Relaxed structures from a DFT study of these cases:
- the reaction LaH* + Cl* + H2(g) → LaH2* + HCl(g) at a top La atom (originally bonded to 8 Cl) on LaCl3(10-10)
- the reaction LaH2* + Cl* → La vacancy + LaH2Cl(g) at a top La atom (originally bonded to 8 Cl) on LaCl3(10-10)
- the reaction La* + 3 Cl* → La vacancy + LaCl3(g) at a top La atom (originally bonded to 8 Cl) on LaCl3(10-10)
- the reaction La* + 3 Cl* + 2 H2(g) → La vacancy + LaH2Cl(g) + 2 HCl(g) at a top La atom (originally bonded to 8 Cl) on LaCl3(10-10)
- the etch reaction LaCl3(s) + 2 H2(g) → LaH2Cl(g) + 2 HCl(g) of bulk LaCl3 (P63/m)
- a top La atom (originally bonded to 8 Cl) carrying 1 H (the surface has 1 Cl fewer) on LaCl3(10-10)
- a top La atom (originally bonded to 8 Cl) carrying 2 H (the surface has 2 Cl fewer) on LaCl3(10-10)

They can include metastable forms and reference structures, such as a clean host or a free molecule. Learned potentials proposed many of the starting structures, and made any amorphous part.

A molecule (1 Cl, 2 H and 1 La atoms), relaxed in r2SCAN+rVV10:
4
pbc="F F F"
La -0.094 -0.456 -0.27
H 0.615 0.781 -1.793
H -2.024 0.079 0.313
Cl 1.503 -0.404 1.75
